Simulation summary

atomic Cl adsorbed on α-cristobalite SiO2(101) with 4.9 Si-H per nm², areal density of adsorbates: 0.61 nm⁻² / r²SCAN+rVV10 (remark: not checked against measurements; at best metastable, as a reacted form is lower in r2SCAN+rVV10) / adsorption energy (negative if bound) -0.61 eV / adsorption energy (against half a free Cl2 molecule) 0.69 eV
gaseous Rh(NH3)⁺, triplet, cation of: amminerhodium / PBE0-D3(BJ)//ωB97X-D3(BJ) (remark: the singlet is spin-contaminated, so the true gap is probably about twice this) / electronic energy of the singlet relative to the triplet 0.31 eV
AlAs (space group F-43m), in tension along [111], other stresses relaxed / r²SCAN / transverse strain (perpendicular to the load and to [1-10], at 1% tensile strain) -0.2 % / transverse strain (perpendicular to the load and to [1-10], at 2.5% tensile strain) -0.5 % / transverse strain (perpendicular to the load and to [1-10], at 5% tensile strain) -0.9 % / transverse strain (perpendicular to the load and to [1-10], at 7.5% tensile strain) -1.2 % / transverse strain (perpendicular to the load and to [1-10], at 10% tensile strain) -1.4 % / transverse strain (perpendicular to the load and to [1-10], at 12.5% tensile strain) -1.6 %
acetylacetone (enol) adsorbed on bare bixbyite In2O3(111), molecular adsorbate, areal density 0.56 nm⁻² / r²SCAN+rVV10 (remark: at best metastable, as a reacted form is lower in r2SCAN+rVV10) / net Bader charge on the adsorbate -0.16 e / vacuum level shift on adsorption -0.19 eV
O adatom on a freestanding 1T-phase SnS2 monolayer / dielectric-dependent range-separated hybrid r²SCAN / most stable charge with Fermi level in mid gap 0.00 e / highest stable charge 2 e / lowest stable charge 0.00 e
monoclinic HfO2 (P21/c), polar-phase (011) in-plane lattice, ε∥ = 0%, this phase in its lowest-energy epitaxial orientation / r²SCAN+rVV10 / mean Bader charge of Hf 2.73 e / mean Bader charge of O -1.37 e
silicon-rich hydrogenated amorphous silicon nitride (SiN:H) with 13% H (modelled as Si52N56H16), reaction Si-H + HF → Si-F + H2 of one molecule with one Si-H bond, at one 1.49 Å bond picked for a low product, with the attacked Si bonded to 1 H and 3 N, and the leaving H to 1 Si / rev-vdW-DF2 on r²SCAN+rVV10 geometries (remark: the same calculation in r2SCAN+rVV10 missed its lab check on reaction energies; the glass is a bond-switching model) / reaction energy (from the free gas and the empty glass, with the by-product removed to the gas, negative if favourable) -1.49 eV
TaAl3 (space group I4/mmm), C at an interstitial site, tetragonal D0_22-ordered, space group I4/mmm (No. 139) / RPBE (remark: not checked against measurements) / formation energy relative to that of C's most stable site (extreme Al-rich limit, where a native defect costs no energy) 0.00 eV / formation energy relative to that of C's most stable site (extreme Ta-rich limit, where a native defect costs no energy) 0.00 eV / formation energy relative to that of C's most stable site (chemical potentials midway between their two extremes) 0.00 eV